According to SevenNet-l3i5 (machine-learned potential), rhombohedral ordered ZnSn$_{0.5}$Ge$_{0.5}$O$_3$ (R3) has a volume of 11.1 Å³ per atom.

According to LDA, orthorhombic cesium lead tin iodide (Cs$_2$PbSnI$_6$) (Pmc2$_1$) (ε$_{biax}$ = +0.75% in the (001) plane) has a volume of 41.0 Å³ per atom.

At the GGA-PBEsol level, orthorhombic chromium lead oxide (CrPbO$_4$) (Cmmm) (ε$_{biax}$ = -0.5% in the (001) plane) shows a longest distance from Pb to its first shell of neighbours of 2.195 Å and a strain normal to the (001) plane of 0.389 %.

According to SevenNet-l3i5 (machine-learned potential), cubic ordered Ba$_{0.5}$Sr$_{0.5}$HfO$_3$ (Fm$\bar{3}$m) has a shear modulus (Hill average) of 97.90 GPa, a Young's modulus (Hill average) of 244.2 GPa, an elastic constant C11 of 322.6 GPa, an elastic constant C12 of 80.03 GPa, an elastic constant C44 of 84.81 GPa and a Poisson's ratio (Hill average) of 0.247.